At the HSE06 on r2SCAN geometries level, interstitial H (charge 0; as H on metal; nearest metals Zn at 1.8 Å, Zn at 1.9 Å, Ga at 2.5 Å, Zn at 2.8 Å and Ga at 3.2 Å) in InGaZnO$_{4}$ (amorphous, quench rate = 3 K/ps) (remark: not checked against measurements; a learned potential made the glass; the structure isn't a minimum in HSE06; this form is never the stable one in HSE06) shows a standard deviation of the whole ESR pattern from In, Ga and H hyperfine splittings of 17.3 mT, a standard deviation of the whole ESR pattern from In, Ga and H hyperfine splittings (without the nucleus that adds most) of 7.5 mT and a participation ratio of the spin (as a share of a cell of about 170 atoms) of 0.034.
At the RPBE on rescaled rev-vdW-DF2 geometries level, one Zr atom filling a single Ir vacancy 0.3 Å beneath the Al/Ir-terminated (110) facet of IrAl (remark: the same calculation in rev-vdW-DF2 missed its lab check on pure metals) shows a substitution energy (Zr taken from solid Zr, Ir returned to solid Ir) of 0.20 eV and a segregation energy (from the like site 4.4 Å deep, negative if this site is favored) of -1.90 eV.
At the r²SCAN level, Sc on Ti's site in rock-salt TiC [Fm-3m] (remark: not checked against measurements) shows an isotropic principal value of the elastic dipole (positive if it expands the crystal) of 7.0 eV.
At the DD-RSH-CAM level, tungsten in an interstitial position in polar orthorhombic HfO$_{2}$ [Pca2$_{1}$] (remark: a lower state may be missing; a further charge may be stable; this method missed its lab check) shows a highest stable charge of 6 e and a lowest stable charge of 0.00 e.
According to r2SCAN+rVV10, a free-standing (001) film of 12 cation layers cut from monoclinic (P21/c) ZrO2 (bare) (remark: not checked against measurements) has a surface energy (mean of both faces) of 1.8 J/m2, an energy relative to the bulk monoclinic (P21/c) phase of 256.2 meV per cation and a magnitude of the difference between its faces' vacuum levels of 0.00 eV.
According to PBE0-D3(BJ)//ωB97X-D3(BJ), the gas-phase reaction e + GeBr$_{2}$I$_{2}$ → GeBr$_{2}$I + I⁺ + 2e (remark: not checked against measurements) has a thermochemical threshold energy at 0 K of 12.72 eV.
According to HSE06, substrate-free 1L h-BN with one adsorbed Pt atom (remark: such sites, shapes and spins missed their lab check) has a net spin moment (charge +1) of 1 μB, a distance from the Pt atom to its nearest neighbour, B (charge +1) of 2.21 Å, a Bader charge of the Pt atom (charge +1) of 0.44 e, a net spin moment (charge 0) of 0.0 μB, a distance from the Pt atom to its nearest neighbour, N (charge 0) of 2.01 Å and a Bader charge of the Pt atom (charge 0) of -0.08 e.
According to transition-state theory on ωB97M-V//PBE0-D3(BJ), the gas-phase reaction SiH3(NSi2H6) → SiH2 + disilazane (NSi2H6: disilylamido) (remark: not checked against measurements) has a log10 of the high-pressure rate constant in s⁻¹ (200 °C) of -19.5, a log10 of the high-pressure rate constant in s⁻¹ (300 °C) of -13.7 and a log10 of the high-pressure rate constant in s⁻¹ (400 °C) of -9.6.
According to r2SCAN+rVV10, NH$_{3}$ adsorbed on an amorphous SiO$_{2}$ surface with 2.1 –OTMS and 2.1 OH per nm² (non-dissociative adsorption, θ = 0.69 nm⁻²) (remark: distant slab atoms move, so it may depend on the cell's size; one small patch, and a learned potential made the glass; the surface is metastable, as it has a lower form) has a shortest hydrogen bond (O-H···N, from the surface's H to the acceptor) of 1.66 Å and a largest change in N-H bond length on adsorption of 0.004 Å.
At the r2SCAN+rVV10//rev-vdW-DF2 level, CH2C(O)CHC(CH2)O adsorbed on Ru(10-11) (remark: the same calculation in rev-vdW-DF2 missed its lab check) shows a formation energy (against CH4(g), H2O(g) and H2(g)) of 3.58 eV.
At the transition-state theory on optB88-vdW//r2SCAN+rVV10 (no better than guessing on published processes) level, the initial uptake of tricarbonyl(trimethylenemethane)ruthenium after the inhibitor acetylacetone (enol) (100 Pa; a layer with a one-molecule gap in each cell wherever it stays) on Co(0001) (clean) vs. a-SiO$_{2}$ (4.1 OH nm⁻²) (precursor supplied at 10 Pa) (remark: r2SCAN+rVV10 missed its lab check on sticking probabilities; first steps on ideal surfaces, not a film's selectivity; one patch of a glass that a learned potential made; the limits are for a further step that takes 1 s or no time; the reference surface relaxed to a lower form; the slab has a lower form; this approach missed its lab check on selectivity; uptake on Co(0001) may be too high) shows a lower limit of log10 of the uptake rate on Co(0001) over that on SiO2 (250 °C) of 4.7, a lower limit of log10 of the uptake rate on Co(0001) over that on SiO2 (350 °C) of 4.8, a upper limit of log10 of the uptake rate on Co(0001) over that on SiO2 (250 °C) of 6.9 and a upper limit of log10 of the uptake rate on Co(0001) over that on SiO2 (350 °C) of 8.7.
According to r2SCAN ΔSCF, an O atom (of a hydroxyl; neighbours In at 2.20 Å (which has 6 O), In at 2.20 Å (4 O), In at 2.25 Å (6 O); H at 0.999 Å; 1.0 Å from the defect) at an O vacancy holding two H (charge +2; as one H on metal and a hydroxyl; the missing O was bonded to 2 In, 1 Ga and 1 Zn; nearest metals In at 2.0 Å, In at 2.2 Å, Ga at 2.2 Å, Zn at 2.9 Å and Ga at 3.4 Å) in amorphous In-Ga-Zn oxide (In:Ga:Zn = 3:1:2) (remark: a learned potential made the glass; without the cell's charged background, about 0.2 eV higher per unit of positive charge) has a core-level O 1s binding-energy shift (relative to its element's mean in the defect-free film) of 1.23 eV.
At the ωB97M-V/SMD//B3LYP-D4 level, the wet-etch reaction in which aqueous OH⁻ breaks the Si-Si bond of silicon modeled as a Si(OH)$_{3}$-SiH$_{3}$ cluster (1 further explicit water, etchant at 1 mol/L, associative path) (remark: this method missed its lab check; with so few waters the separated reactants lie too high, so the etchant seems too reactive) shows an electronic energy of the reactant complex relative to the separated reactants of -86.5 kJ/mol, an electronic energy of the first transition state relative to the separated reactants (Si-O forms and H transfer) of -44.3 kJ/mol, an electronic energy of the first intermediate relative to the separated reactants (adduct) of -76.8 kJ/mol, an electronic energy of the second transition state relative to the separated reactants (Si-Si breaks) of -68.1 kJ/mol, an electronic energy of the second intermediate relative to the separated reactants (with the bond broken and a new group on the center) of -100.8 kJ/mol and an electronic energy of the third transition state relative to the separated reactants (H transfer) of -78.4 kJ/mol.
According to B2GP-PLYP-D3(BJ)//ωB97X-D3(BJ), the gas-phase dissociative ionization e⁻ + iPr → C3H6⁺ + H + 2 e⁻ (parent molecule: isopropyl radical) (remark: not checked against measurements) has a thermochemical threshold energy at 0 K of 11.01 eV.
According to r2SCAN-D4//ωB97X-D3(BJ), gas-phase CH$_{2}$F fragmenting into CHF and atomic hydrogen (remark: not checked against measurements) has a bond dissociation energy at 0 K of 4.24 eV.
At the scalar-relativistic r2SCAN level, an isolated pair of neutral Ne and Os atoms (lowest electronic state found) shows a highest occupied orbital energy (0.25 Å apart) of -5.92 eV, a highest occupied orbital energy (0.3 Å apart) of -5.31 eV, a highest occupied orbital energy (0.35 Å apart) of -5.30 eV, a highest occupied orbital energy (0.4 Å apart) of -5.11 eV, a highest occupied orbital energy (0.45 Å apart) of -4.90 eV and a highest occupied orbital energy (0.5 Å apart) of -4.52 eV.
At the RPBE//rev-vdW-DF2 level, NbI3 [P63/mcm] (remark: not checked against measurements; has imaginary modes; open d shells are described poorly without a U) shows an energy of formation (from solid Nb and I₂ gas) of -0.4 eV/atom.
At the r²SCAN level, Ag substituting for Cd at the (111) coherent twin boundary in CdTe [F$\bar{4}$3m] (rotation-type twin, total supercell charge -1) shows a Bader charge of Ag (on the site nearest the fault plane) of 0.16 e, a distance from Ag to its nearest atom (on the site nearest the fault plane) of 2.792 Å, a Bader charge of Ag (far from the fault) of 0.16 e and a distance from Ag to its nearest atom (far from the fault) of 2.79 Å.
At the PBEsol ΔSCF on r2SCAN+rVV10 geometries level, a C atom (bonded to 3 H and N; one of 2 alike) of intact adsorbed SiMe3(NMe2) on pristine α-Al$_{2}$O$_{3}$(0001) (surface coverage 0.73 nm⁻²) (remark: its lab check passed, but had no case like this) shows a core-level C 1s binding energy (from the vacuum level of the adsorbate-free surface, calibrated to one measured line) of 291.00 eV.
According to rev-vdW-DF2, Os-for-Pt substitution in a freestanding 1T-phase PtSe$_{2}$ monolayer (remark: a lower bound, as the guest's own compounds aren't counted; not checked against measurements) has a formation energy when neutral (Pt-rich, with Os from hcp Os) of 1.96 eV and a formation energy when neutral (Se-rich, with Os from hcp Os) of 1.08 eV.
According to optB88-vdW//r2SCAN+rVV10, methoxo(methyl)bis(methylcyclopentadienyl)hafnium adsorbed on bare Mo(110) (1.12 nm² cell) (remark: not checked against measurements; crowded by its periodic images; the adsorbed molecule has a nearly broken bond) has a molecular adsorption energy (negative if bound) of -2.35 eV.
According to transition-state theory on optB88-vdW//r2SCAN+rVV10, SiH2I2 adsorbed on amorphous Si$_{3}$N$_{4}$ surface with 4.3 NH$_{2}$ nm⁻² and 4.3 NH nm⁻² (1.16 nm² slab cell, gas phase at 10 Pa) (remark: not checked against measurements; one patch of a glass that a learned potential made; the adsorbed molecule has a nearly broken bond; the slab has a lower form) has a log10 of the equilibrium fractional coverage by the intact molecule, ignoring reactions (250 °C) of -4.7.
According to r2SCAN+rVV10, O-deficient monoclinic Hf$_{0.5}$Zr$_{0.5}$O$_{2}$ (P21/c) with 3.12% of O sites vacant and uncompensated (in-plane lattice fixed to the polar phase's (111) plane at 0% biaxial strain, most stable orientation of this phase, one Hf$_{16}$Zr$_{16}$O$_{62}$ special quasirandom structure) (remark: not checked against measurements; the monoclinic phase is strongly distorted) has a computed band gap (counting any defect levels) of 1.3 eV.
At the r2SCAN+rVV10 level, MoTe$_{2}$ (H phase, 3 layers, stacking: AbA CaC AbA) (stacking order: bottom → top, anions: uppercase) (remark: not checked against measurements) shows an interlayer binding energy (per interface) of 21.38 meV/Å², an electrostatic potential step (vacuum above minus below) of 0.0 mV and an out-of-plane 2D polarization (positive upward) of 0.000 pC/m.